Computed values

With HISS, we obtain for an O vacancy with added NH near the interface of amorphous Al2O3 on amorphous InGaZnO4 (0.7 Å into the amorphous InGaZnO4 from interface 2) (remark: one site in one model; a metastable level in HSE06; the glass itself may hold the carrier; the passivant doesn't stay bonded at the defect; includes a wider rearrangement of the stack; the same calculation in HSE06 missed its lab check) a transition level above valence band of amorphous InGaZnO4 (+2/+1) of 2.64 eV.
With TASK, we obtain for V_O with added N near the a-SiO2/a-InGaZnO4 interface (model 2) (0.5 Å from interface 2 on the amorphous InGaZnO4 side) (remark: one site in one model; a metastable level in HSE06; the glass itself may hold the carrier; the same calculation in HSE06 missed its lab check) a transition level above valence band of amorphous InGaZnO4 (+1/0) of 0.46 eV and a transition level above valence band of amorphous InGaZnO4 (0/-1) of 0.35 eV.
With HSE06, we obtain for O vacancy with added F near the amorphous HfO2/amorphous InGaZnO4 interface (1.0 Å from interface 1 on the amorphous InGaZnO4 side) (remark: one site in one model; one charge is only metastable; includes a wider rearrangement of the stack; this method missed its lab check) a transition level above valence band of amorphous InGaZnO4 (+1/0) of 4.62 eV and a transition level above valence band of amorphous InGaZnO4 (+1/-1) of 3.66 eV.